HgSn3SbP (1 0 -2) surface (No. 11) by r²SCAN+rVV10 -> work function 4.34 eV
NiCd (P4/mmm) by r2SCAN -> shear modulus 49 GPa, Young's modulus 131 GPa
HfZrP (No. 58) by r2SCAN -> volume 18.8 Å³ per atom
Sc2AlN (No. 15), neutral Al vacancy defect (v_Al), Al-rich by r2SCAN -> defect formation energy 2.08 eV
ZrNbO4F (No. 17) by DD-r²SCANH with spin-orbit coupling -> excess of the least direct gap over the band gap by DD-r2SCANH 0.03 eV
Ni8Rh15TiO32 (No. 8) by r²SCAN+U -> density 6.94 g/cm³, energy above competing phases 69 meV/atom
MnFeGa (Pnma) by r2SCAN -> elongation of the equilibrium shape 1.11, flatness of the equilibrium shape 1.05, share of the equilibrium shape on its main form of face 22 %, mean surface energy of the equilibrium shape 1.76 J/m², formation energy of a 5 nm particle 0.020 eV per atom, sphericity of the equilibrium shape 0.96
Ga8ZrGe3Br32 (No. 12) by HSE06+D3 -> density 4.14 g/cm³, energy above competing phases 60 meV/atom
SrNb4O6 (No. 123) by r2SCAN -> energy of formation -2.64 eV per atom
Zr3SnO8 (No. 2) by r2SCAN -> density 6.07 g/cm³, energy above competing phases 41 meV/atom, cohesive energy 6.82 eV/atom
WMo7 (Im-3m), (110) surface, slab: large by r2SCAN -> adsorption energy of H by r2SCAN -0.81 eV, adsorption energy of OH by r2SCAN -1.437 eV, adsorption energy of H less that of OH by r2SCAN 0.63 eV
MgInAlTe4 (I-4) by r²SCAN+rVV10 -> density 4.78 g/cm³, energy above competing phases -3 meV/atom, cohesive energy 3.24 eV/atom
CaAgBi (No. 186) by r2SCAN -> energy of formation -0.65 eV per atom
perovskite gadolinium manganite by r²SCAN+U -> free energy of adsorbed OH 0.03 eV, overpotential of oxygen evolution 0.65 V, free energy of the step from OH to O 1.59 eV, distance from 1.6 eV of the free energy of the step from OH to O 0.01 eV
Bi2Ge2Se5 (No. 164) by r2SCAN -> holes' distance to the next band at their edge 0.76 eV
Ti10Ga3As3 (No. 189) by r2SCAN -> energy of formation -0.76 eV per atom